Computed values

When Gd2PdAuSe5 (#2) is calculated with r²SCAN+rVV10, the ρ is 8.10 g/cm3, the energy relative to competing phases is 54 meV/atom, the E_coh is 4.63 eV per atom and the electronic DOS g(E_F) is 0.05 per eV per atom.
We ran r²SCAN+U on nickel metavanadate (#2) and found that its shear elastic modulus is 61 GPa and its modulus of elasticity is 154 GPa.
We ran DFT (r2SCAN) on Cu5Si2S (#12) and found that its volume per atom is 13.7 Å^3/atom.
When NiSb2Te5 (#139) is calculated with r²SCAN+rVV10, the E_form is 0.05 eV per atom.
We ran r²SCAN+U+rVV10 on La2BiNiO6 (#2) and found that its ρ is 7.67 g/cm3.
When PrCu3ScTc3O12 (#13) is calculated with r²SCAN+U+rVV10, the volume per atom is 10.8 Å^3/atom.
We ran DFT (r2SCAN) on CrGa (Pnma) and found that its E_form is -0.05 eV per atom.
When Co2Be (I4/mmm) is calculated with DFT (r2SCAN), the bulk modulus B is 197 GPa.
When Sr3NiO5 (#139) is calculated with r²SCAN+U, the volume per atom is 16.9 Å^3/atom.
We ran DFT (r2SCAN) on La2TiN3 (#71) and found that its volume per atom is 15.9 Å^3/atom.
We ran DFT (r2SCAN) on Mn3Al5 (#139) and found that its magnetic moment per atom is 0.35 Bohr magnetons per atom.
We ran DFT (r2SCAN) on Ba3NiTe4 (#129) and found that its volume per atom is 37.1 Å^3/atom.